| Compound | Space group | Method | Computed electronic band gap [eV] |
|---|---|---|---|
| ScGe2TaO6 | Pmm2 | HSE06 | 2.53 |